Computed values

r2SCAN+rVV10 run on ScAlN₂(010) [Pmc2₁] [wurtzite (10-10)] with a holmium monotelluride (100) [Fm3̄m] overlayer (remark: this method failed a lab check: work of separation) finished: interface separation energy = 1.56 J/m^2
dielectric-dependent PBE0 run on amorphous ZnₓMg₁₋ₓO (x = 0.9)/gallium nitride (remark: a learned potential made the glass) finished: computed insulator band gap = 3.063 eV
r2SCAN with HSE06 band edges run on Ru3Pt on amorphous SiO2 (remark: a learned potential made the glass; doubtful) finished: Schottky barrier height for holes = 4.61 eV
r2SCAN+rVV10 with HSE06 band edges run on F-43m VFeSb(100) on Pm-3m Mg3NF3(100) finished: valence-band offset (VFeSb minus Mg₃NF₃) = 2.20 eV, conduction-band offset (VFeSb minus Mg₃NF₃) = -1.83 eV
HSE06 with spin–orbit coupling run on ZnS₁₋ₓTeₓ (x = 0.1875)/ZnₓMg₁₋ₓS (x = 0.6875) heterojunction, (110) orientation, at the in-plane lattice constant of Zn₀.₆₈₇₅Mg₀.₃₁₂₅S finished: conduction-band offset (Zn₀.₆₈₇₅Mg₀.₃₁₂₅S minus ZnS₀.₈₁₂₅Te₀.₁₈₇₅) = 0.144 eV, valence-band offset (ZnS₀.₈₁₂₅Te₀.₁₈₇₅ minus Zn₀.₆₈₇₅Mg₀.₃₁₂₅S) = 1.064 eV, computed energy gap of ZnS₀.₈₁₂₅Te₀.₁₈₇₅ = 2.412 eV, computed energy gap of Zn₀.₆₈₇₅Mg₀.₃₁₂₅S = 3.621 eV
r2SCAN+rVV10 run on Sc(0001) on Pd-ended PdCoO2(0001) (delafossite structure) finished: equilibrium interface separation deq = 1.92 angstrom
r2SCAN+rVV10 with HSE06 band edges run on platinum(100) [Fm3̄m]/iron diarsenide (101) [Pnnm] Schottky contact (remark: this method failed a lab check: a barrier's change between two metals on one substrate) finished: Schottky barrier height for electrons = 0.80 eV, Schottky barrier height for holes = 0.52 eV
r2SCAN+rVV10 run on cadmium selenide (112̄0) [P6₃mc] with a hafnium monosilicide (001) [Pnma] overlayer finished: shortest nearest-neighbor distance across the interface = 2.62 angstrom, dipole potential step across the interface = -0.60 eV
r2SCAN+rVV10 run on AgScO₂(0001) [R3̄m] with a VNi₃(101) [I4/mmm] overlayer finished: shortest nearest-neighbor distance across the interface = 1.88 angstrom, dipole potential step across the interface = 2.31 eV
HSE06 with spin–orbit coupling run on HgₓMg₁₋ₓSe (x = 0.5)/HgₓCd₁₋ₓSe (x = 0.0625) heterojunction, (110) orientation, at the in-plane lattice constant of Hg₀.₅Mg₀.₅Se finished: conduction-band offset (Hg₀.₀₆₂₅Cd₀.₉₃₇₅Se minus Hg₀.₅Mg₀.₅Se) = 0.004 eV, valence-band offset (Hg₀.₅Mg₀.₅Se minus Hg₀.₀₆₂₅Cd₀.₉₃₇₅Se) = -0.154 eV, computed energy gap of Hg₀.₅Mg₀.₅Se = 1.399 eV, computed energy gap of Hg₀.₀₆₂₅Cd₀.₉₃₇₅Se = 1.248 eV
r2SCAN+rVV10 run on hafnium oxide (010) [Pbca] with a dysprosium(101̄0) [P6₃/mmc] overlayer finished: shortest nearest-neighbor distance across the interface = 2.21 angstrom, dipole potential step across the interface = -0.41 eV
r²SCAN run on interfacial Mo occupying the Ti site in the C54-TiSi₂(111)/Si(001) contact, 1.12×10¹⁴ cm⁻² (remark: an idealized interface; this method failed its lab check) finished: impurity segregation energy at the interface with respect to bulk TiSi₂ (C54) = -0.06 eV, ΔSBH for electrons (doped − undoped) = -0.02 eV
r2SCAN with HSE06 band edges run on film of cobalt disilicide on O-terminated diamond(110) (remark: this method failed its lab check) finished: Schottky barrier height for electrons = 2.07 eV, Schottky barrier height for holes = 3.23 eV
r2SCAN with hybrid band edges run on amorphous Hf0.5Sr0.5O1.29N0.14 on GaN (remark: a learned potential made the glass) finished: valence-band offset (GaN minus Hf₀.₅Sr₀.₅O₁.₂₉N₀.₁₄) = -0.39 eV
r²SCAN run on Pd_W at the WSi₂(110)/Si(111) interface, 1.95×10¹⁴ cm⁻² (remark: another sort of site lies lower; an idealized interface; this method failed its lab check) finished: Schottky barrier height for electrons = 0.31 eV, Schottky barrier height for holes = 0.47 eV
r2SCAN+rVV10 run on dicalcium silicide (001) [Pnma] with a hafnium oxide (001) [P4₂/nmc] overlayer finished: interface separation energy = 1.30 J/m^2, shortest nearest-neighbor distance across the interface = 2.32 angstrom, dipole potential step across the interface = 1.29 eV
a dielectric-dependent hybrid with spin–orbit coupling run on PbHfO3/BaSnO3 on SrHfO3(001) finished: valence-band offset (PbHfO₃ minus BaSnO₃) = 1.243 eV, computed energy gap of PbHfO₃ = 3.588 eV, computed energy gap of BaSnO₃ = 3.259 eV
HSE06 with spin–orbit coupling run on Zn₀.₈₇₅Mg₀.₁₂₅Se₀.₉₃₇₅Te₀.₀₆₂₅/Zn₀.₈₇₅Mg₀.₁₂₅S₀.₆₈₇₅Te₀.₃₁₂₅ heterojunction, (001) orientation, at the in-plane lattice constant of GaAs finished: conduction-band offset (Zn₀.₈₇₅Mg₀.₁₂₅S₀.₆₈₇₅Te₀.₃₁₂₅ minus Zn₀.₈₇₅Mg₀.₁₂₅Se₀.₉₃₇₅Te₀.₀₆₂₅) = 0.059 eV, valence-band offset (Zn₀.₈₇₅Mg₀.₁₂₅Se₀.₉₃₇₅Te₀.₀₆₂₅ minus Zn₀.₈₇₅Mg₀.₁₂₅S₀.₆₈₇₅Te₀.₃₁₂₅) = -0.213 eV, computed energy gap of Zn₀.₈₇₅Mg₀.₁₂₅Se₀.₉₃₇₅Te₀.₀₆₂₅ = 2.253 eV, computed energy gap of Zn₀.₈₇₅Mg₀.₁₂₅S₀.₆₈₇₅Te₀.₃₁₂₅ = 2.099 eV
r2SCAN+rVV10 run on AgCd₂GaS₄(010) [Pmn2₁] with a cesium(110) [Im3̄m] overlayer finished: shortest nearest-neighbor distance across the interface = 3.33 angstrom, dipole potential step across the interface = -1.89 eV
r2SCAN+rVV10 with HSE06 band edges run on hafnium diboride (112̄0) [P6/mmm]/tungsten trioxide (001) [P4/nmm] Schottky contact (remark: this method failed a lab check: a barrier's change between two metals on one substrate) finished: Schottky barrier height for electrons = -0.97 eV, Schottky barrier height for holes = 2.64 eV
r2SCAN+rVV10 run on Fm-3m TiC(100) on Ia-3 Sc2O3(100) (remark: this method failed a lab check: work of separation) finished: interface separation energy = 1.18 J/m^2
r²SCAN run on film of titanium carbide on AlGaAs₂(110) finished: interface energy = 0.42 J/m^2
r2SCAN+rVV10 with HSE06 band edges run on I-43m Li3NbO4(100) on F-43m BN(100) finished: valence-band offset (Li₃NbO₄ minus BN) = -2.76 eV, conduction-band offset (Li₃NbO₄ minus BN) = -3.06 eV
r2SCAN+rVV10 run on barium zinc oxysulfide (110) [Cmcm] with a beryllium oxide (101̄0) [P6₃mc] overlayer finished: interface separation energy = 1.27 J/m^2, shortest nearest-neighbor distance across the interface = 1.59 angstrom, dipole potential step across the interface = -0.13 eV
r2SCAN+rVV10 run on P63mc MgTe(10-10) on P-3m1 MgBr2(0001) finished: interface separation energy = 0.13 J/m^2, shortest nearest-neighbor distance across the interface = 3.66 angstrom, dipole potential step across the interface = 0.19 eV
r2SCAN+rVV10 run on indium monosulfide (101) [Pnnm] with a magnesium(101̄0) [P6₃/mmc] overlayer finished: shortest nearest-neighbor distance across the interface = 2.54 angstrom, dipole potential step across the interface = -0.38 eV
HSE run on Al in place of Ge or Si at the interface of Ge on Si(111), 1.95×10¹⁴ per cm² finished: substitutional impurity energy in the bulk of the silicon, referenced to the principal interfacial site = 0.60 eV, relative energy when substituting for Ge in the first Ge atomic layer (main interface site = 0) = 0.09 eV, energy change on moving the impurity from the main interface site to a substitutional site in the second atomic layer of Ge = 0.00 eV, substitutional impurity energy in the bulk of the germanium, referenced to the principal interfacial site = -0.08 eV
r2SCAN+rVV10 with HSE06 band edges run on aluminum(100)–molybdenum disulfide monolayer interface (remark: this method failed a lab check: a barrier's change between two contacts, against spectra) finished: Schottky barrier height for electrons = 0.479 eV, Schottky barrier height for holes = 1.599 eV
r²SCAN run on amorphous Si₀.₈Sm₀.₂O₁.₉/4H-SiC (remark: a learned potential made the glass) finished: gate dielectric density = 3.104 g cm⁻³, insulator ε∞ = 2.392
r2SCAN+rVV10 run on cobalt aluminide (110)/TiSi-terminated pentatitanium trisilicide (0001) finished: work of interfacial separation per unit area = 3.44 J/m^2, interfacial work of adhesion (bounded above by 2γ of the metal) = 3.44 J/m^2, contact angle (CA) = 73 degrees, equilibrium interface separation deq = 1.96 angstrom
r2SCAN+rVV10 run on Pm-3m BaMoO3(100) on P3121 Te(10-10) (remark: this method failed a lab check: work of separation) finished: interface separation energy = 1.07 J/m^2
r²SCAN run on film of LaPd₃ on InGaP₂(110) finished: interface energy = -0.15 J/m^2